Computed values

crystal; symmetry; system; functional; remark; result
bare Ru(10-10); -; ordered monolayer of the phosphonic acid C4H11O3P (R-PO(OH)2 → RPO3H* + ½ H2, R = butyl), 3.49 molecules per nm², 2 per cell; optB88-vdW on rev-vdW-DF2 geometries; "not checked against measurements; noisy by about 0.05 eV"; bare-surface work function Φ0 5.04 eV
freestanding (001)-oriented antipolar Pbca ZrO₂ thin film with a thickness of 6 cation layers; -; indexed on a 10.1 × 5.3 × 5.1 Å cell, bare, doped with 2 N for O and 1 O vacancy per 53 Å² cell, dopants in the outermost cation layer; one-shot HSE06 on r2SCAN+rVV10 orbitals and geometries; "the same calculation in r2SCAN+rVV10 missed its lab check; includes a lasting rearrangement of the host; the doped film is only metastable with the dopants in the middle; includes a rearrangement of a face with the dopants in the middle"; energy of segregation from the center of the slab (negative if exothermic) -0.448 eV per N
(001)-oriented SnF₄ surface; -; reaction Sn* + 4 F* + 4 Zn(C2H5)2(g) → Sn vacancy + Sn(C2H5)4(g) + 4 ZnF(C2H5)(g) at a top Sn atom (originally bonded to 6 F), simulation cell with a 1.65 nm² cross-section parallel to the surface; r2SCAN+rVV10; this method missed its lab check on which materials etch; overall ΔE per removed atom 2.78 eV
an extra S atom in amorphous W2N; -; mean over cells; r2SCAN on a learned potential's geometries; "a learned potential made the glass; too high, as those sites weren't relaxed in DFT"; median of the other sites' energies referenced to the most stable site 3.46 eV
reaction Mo(N(CH3)2)4* + H* → Mo(N(CH3)2)3* + HN(CH3)2* on Mo/Si-terminated tetragonal MoSi2(110); -; -; rev-vdW-DF2; this method puts whole depositions too far uphill; surface reaction energy ΔE, each adsorbate in its own cell -0.89 eV
acetylacetone (enol) adsorbed on bare tetragonal SrTiO3(001), SrO-ended; -; coverage 0.83 per nm², reacted: split into C5H7O2 (on Sr) and H (on O), 1 O-H bond opened; r2SCAN+rVV10; "the real surface's reconstruction is left out; other products may be lower"; reaction energy for chemisorption from the gas, with reaction at the surface (negative = exothermic) -2.52 eV
reaction AlCpCl* → AlCl* + (Cp)* on Al/Ru-terminated RuAl(110); -; -; optB88-vdW//rev-vdW-DF2; "the same calculation in rev-vdW-DF2 missed its lab check; an adsorbate's ring lies on the surface, and has nearly left its metal"; transition-state energy relative to the adsorbed reactant 0.15 eV
gas-phase ion-pair formation e⁻ + Al(OH)(Me-amd)2 → Al(Me-amd)2⁺ + OH⁻ + e⁻; -; Me-amd: N,N'-dimethylacetamidinato; B2GP-PLYP-D3(BJ)//ωB97X-D3(BJ); not checked against measurements; thermodynamic threshold (T = 0 K) 7.45 eV
H atom transfer from adsorbed CH₃CCH₂ to the Al-terminated Ni₂Al₃(101̄1) surface, leaving CH₃CCH*; -; -; rev-vdW-DF2; this method missed its lab check; transition-state energy relative to the adsorbed reactant 0.55 eV
HZO; Pc; C-Si pair (C_{O}–Si_{Hf}), polar orthorhombic phase, Hf and Zr in alternate (001) planes, charge -2, at a 4-fold site of O, C1 symmetry, local vibrational mode: the 3rd highest of 3; RPBE at r2SCAN's lattice; "its lab check passed, but had no case like this; the structure may be metastable in r2SCAN; may lie within the host's longitudinal optical band"; harmonic frequency 778 cm^-1
pristine copper (111) substrate; -; N atom (bonded to 3 C and Al) of intact adsorbed AlH3(NEtMe2), at a coverage of 1.14/nm²; RPBE ΔSCF on r2SCAN+rVV10 geometries; "not checked against measurements; at best metastable, as a reacted form is lower; the hole is probably overscreened in this small cell"; core-level N 1s binding-energy shift (relative to N bonded to 3 C and Al in gaseous AlH3(NEtMe2), after adding the adsorbate-free surface's work function) -0.36 eV
H_i point defect near the interface of a-La₂O₃ on a-SiO₂; -; layer: amorphous La₂O₃, distance from interface 2: 3.0 Å, bonded atoms: 1 La + 1 O (charge +1), 3 La (charge -1); TASK; "one site in one model; its depth differs with its charge; the same calculation in HSE06 missed its lab check"; thermodynamic charge-state transition energy (+1/-1) measured from the valence band top of amorphous La₂O₃ 2.58 eV